[DFT-r2SCAN] InGa2AlSb4 (space group P3m1) (remark: doubtful: the gap is so narrow that the bands may be inverted): harmonic mean of the directional hole effective masses = 0.077 m_e
[OFR2] HfTiB2 (space group Amm2, no. 38): N(E) within ~0.2 eV of E_F = 0.505 states/eV per atom, mean magnitude of the group velocity on the Fermi surface = 4.062 10⁵ m/s
[DFT-PBEsol] IrFe3 (space group Pm-3n, no. 223): C44 = 62.90 GPa, largest local magnetic moment (spin contribution) = 2.417 Bohr magnetons, Poisson's ratio (Voigt–Reuss–Hill average) = 0.293, v_L (polycrystal) = 4.945 km s⁻¹, transverse acoustic velocity v_T in polycrystalline form = 2.677 km s⁻¹, θ_D from elastic constants = 386.8 K
[DFT (LDA)] WCoF6 (space group R-3, no. 148) (remark: doubtful: it relaxed to a cell whose proportions differ from the given one's by over 8%): ΔE_f = -2.47 eV atom⁻¹
[BLYP] PtLi2O3 (space group C2/m, no. 12): conduction-band effective mass = 1.29 m_e
[PET-OMAD-S (machine-learned potential)] Sn7Ge9 (space group P3m1, no. 156): bulk modulus K = 50 GPa
[optB88-vdW] AlGa3N2As2 (space group P3m1, no. 156): theoretical bandgap energy = 0.00 eV
[HSE06+D3] Sr2TeI2 (space group P-3m1, no. 164), (0001) plane strained biaxially by +1%: theoretical bandgap energy = 3.62 eV
[DFT-r2SCAN] Zn3Se2Te (space group Imm2, no. 44): cell parameter a = 4.119 Å, unit cell dimension b = 12.34 Å, c-axis length = 5.802 Å, ρ = 5.423 g/cm³, mean distance to the closest neighbouring atom = 2.484 Å, minimum first-shell coordination distance d_min of Zn = 2.458 Å
[vdW-DF-C09] Pd6GeSi2 (space group P-6, no. 174): volume per atom = 14.3 A^3/atom
[PET-MAD-S 1.6 (machine-learned potential)] Cd3MgSeTe3 (space group Pmm2, no. 25), ε = +2% along [010], all other strain components zero: total energy per atom referenced to zero strain = 2.442 meV atom⁻¹, uniaxial stress σ (positive in tension) = 1.175 GPa
[DFT-r2SCAN] NbHfCo4Si4 (space group Cmmm, no. 65): N(E) within ~0.2 eV of E_F = 0.416 states/eV per atom
[PET-OMAD-S (machine-learned potential)] CdPb4Te5 (space group R-3m, no. 166) (remark: without LO-TO splitting): maximum zone-center phonon frequency (no LO-TO splitting) = 122 cm^-1
[BEEF-vdW] CdAu2 (space group Immm, no. 71): volume per atom = 19.6 A^3/atom
[DFT (LDA)] PdKCsO2 (space group C2/m, no. 12), constrained to the KRbPdO2 lattice: theoretical bandgap energy = 1.13 eV
[DFT-PBEsol] AlB2-type TiB2 (space group P6/mmm): λ = 0.116, average distance an electron travels between collisions at 300 K = 40.65 nm
[BLYP] PdPtFe2 (space group Cmmm, no. 65): volume per atom = 14.7 A^3/atom
[DFT-PBEsol] Au3PdPt2 (space group P-3m1, no. 164): θ_D from elastic constants = 214.0 K
[RPA@r²SCAN] Mo2Ru (space group P-3m1): ΔE_f = 0.15 eV atom⁻¹
[PET-OMat-S (machine-learned potential)] Pd4GeSi (space group P4mm): C44 = 27.11 GPa, Poisson's ratio (Voigt–Reuss–Hill average) = 0.387, v_L (polycrystal) = 4.624 km s⁻¹, transverse acoustic velocity v_T in polycrystalline form = 1.984 km s⁻¹, θ_D from elastic constants = 268.4 K
[SevenNet-l3i5 (machine-learned potential)] AlGe2Sb (space group I-42d, no. 122) (remark: without LO-TO splitting): maximum zone-center phonon frequency (no LO-TO splitting) = 302 cm^-1
[PET-OMat-S (machine-learned potential)] InNi6Sb (space group P-6m2, no. 187): shear modulus (VRH average) = 55.32 GPa, VRH-averaged elastic modulus E = 148.5 GPa, C11 = 234.9 GPa, C12 = 121.2 GPa, C13 = 104.6 GPa, C33 = 282.7 GPa
[DFT-HSE06] ReMoB2 (space group Amm2): bulk modulus K = 358 GPa
[optB88-vdW] AlPd2Pt (space group I4/mcm, no. 140) (remark: doubtful: it includes the strain energy of another functional's geometry): ΔE_f = -0.65 eV atom⁻¹